hafnium oxide (HfO2) in Pca2_1, No. 29, Si-Y pair (Si_Hf–Y_Hf), in its lowest form at each charge by DD-r²SCAN (remark: the pair may not be bound; not checked against measurements) => lowest principal value of the defect elastic dipole, q = -3, Fermi energy at the valence-band maximum (expansion positive) 19.9 eV, middle principal elastic dipole moment at charge -3, Fermi level at VBM (sign convention: positive expands the crystal) 21.9 eV, largest principal elastic dipole component, q = -3, Fermi level referenced to and set at the VBM (positive sign for lattice dilation) 32.1 eV